We ran HSE06 on the F–Lu complex (F_O–Lu_Hf) in monoclinic HfO₂ (charge +1, spin 1/2, on the O site with 3 Hf at a mean 2.08 Å, about C1 symmetry, nucleus: O with 3 Hf at 2.06 to 2.17 Å, 2.52 Å from the atom with the most spin) and found that its isotropic ¹⁷O HFCC is -27.6 MHz, its anisotropic ¹⁷O hyperfine coupling constant b (A∥ = a + 2b) is -27.7 MHz, its ¹⁷O quadrupole coupling constant is -2.67 MHz, its quadrupolar asymmetry parameter η_Q is 0.40, its Voronoi spin population of the atom is 0.167 electrons and its local s-channel spin population (PAW-sphere projection) is 0.005 electrons.
We ran DD-PBE0 on HSE06 geometries on Ga on Al's site next to a vacancy of Al in α-Al2O3 (R-3c) (charge -1, spin 1, about C1 symmetry, nucleus: O with 4 Al at 1.86 to 2.04 Å, 9.21 Å from the atom with the most spin) and found that its isotropic ¹⁷O HFCC is -9.45 MHz, its anisotropic ¹⁷O hyperfine coupling constant b (A∥ = a + 2b) is -8.54 MHz, its ¹⁷O quadrupole coupling constant is -1.05 MHz and its Voronoi spin population of the atom is 0.094 electrons.
When Ru on Zr's site in monoclinic ZrO2 (P21/c) (charge +2, spin 1, about C1 symmetry, nucleus: O with 1 Ru at 1.99 Å and 2 Zr at 2.12 to 2.13 Å, 1.99 Å from the atom with the most spin) is calculated with DD-PBE0 on HSE06 geometries (remark: the ground state is unsure), the isotropic ¹⁷O HFCC is -4.34 MHz, the anisotropic ¹⁷O hyperfine coupling constant b (A∥ = a + 2b) is -4.16 MHz, the ¹⁷O quadrupole coupling constant is -6.45 MHz and the Voronoi spin population of the atom is 0.041 electrons.
When a Cr-on-Hf substitution (Cr_Hf) in ZrHfO₄ (Pc, No. 7) (polar orthorhombic phase, Hf and Zr in alternate (001) planes, charge +1, spin 1/2, about C1 symmetry, nucleus: O with 1 Cr at 1.94 Å, 2 Zr at 2.17 to 2.30 Å and 1 Hf at 2.41 Å, 1.94 Å from the atom with the most spin) is calculated with HSE06 (remark: may be spin-contaminated), the isotropic ¹⁷O HFCC is 3.10 MHz, the anisotropic ¹⁷O hyperfine coupling constant b (A∥ = a + 2b) is -6.08 MHz, the ¹⁷O quadrupole coupling constant is -3.69 MHz, the quadrupolar asymmetry parameter η_Q is 0.52, the Voronoi spin population of the atom is -0.008 electrons and the local s-channel spin population (PAW-sphere projection) is -0.001 electrons.
When a Sc-on-Y substitution (Sc_Y) in cubic Y₂O₃ (charge +1, spin 1/2, on the Y site with 6 O at a mean 2.28 Å, about C1 symmetry, nucleus: O with 1 Sc at 2.18 Å and 3 Y at 2.27 to 2.38 Å, 2.85 Å from the atom with the most spin) is calculated with DD-PBE0 on HSE06 geometries, the isotropic ¹⁷O HFCC is -7.82 MHz, the anisotropic ¹⁷O hyperfine coupling constant b (A∥ = a + 2b) is -9.66 MHz, the ¹⁷O quadrupole coupling constant is 1.35 MHz and the Voronoi spin population of the atom is 0.055 electrons.
We ran PBEsol on HSE06 geometries on the Hf–Hf complex (Hf_La–Hf_La) in hexagonal La₂O₃ (P3̄m1, No. 164) (charge +1, spin 1/2, about C1 symmetry, nucleus: O with 1 Hf at 2.05 Å and 3 La at 2.39 to 2.46 Å, 2.05 Å from the atom with the most spin, mean of 2 alike) (remark: this charge is never the stable one) and found that its isotropic ¹⁷O HFCC is -1.59 MHz, its anisotropic ¹⁷O hyperfine coupling constant b (A∥ = a + 2b) is -3.56 MHz and its Voronoi spin population of the atom is 0.058 electrons.
When the Mg–O complex (Mg_C–O_C) in diamond (C) (charge +1, spin 3/2, about Cs symmetry, nucleus: O with 2 C at 1.42 Å and 1 Mg at 1.72 Å, part of the defect, 2.09 Å from the atom with the most spin) is calculated with DD-PBE0 on HSE06 geometries (remark: the ground state is unsure), the isotropic ¹⁷O HFCC is -56.5 MHz, the anisotropic ¹⁷O hyperfine coupling constant b (A∥ = a + 2b) is -5.17 MHz, the ¹⁷O quadrupole coupling constant is -12.3 MHz and the Voronoi spin population of the atom is 0.102 electrons.
We ran PBEsol on HSE06 geometries on the Fe–Zn complex (Fe_Ga–Zn_Ga) in monoclinic Ga₂O₃ (charge +2, spin 3, on the Ga site with 4 O at a mean 1.84 Å and the Ga site with 6 O at a mean 2.00 Å, about C1 symmetry, nucleus: O with 2 Ga at 1.91 to 2.05 Å and 1 Zn at 2.00 Å, 4.7 Å from the atom with the most spin) (remark: the ground state is unsure; not a gapped ground state in this method) and found that its isotropic ¹⁷O HFCC is -6.03 MHz, its anisotropic ¹⁷O hyperfine coupling constant b (A∥ = a + 2b) is -13.5 MHz, its ¹⁷O quadrupole coupling constant is -4.91 MHz and its Voronoi spin population of the atom is 0.531 electrons.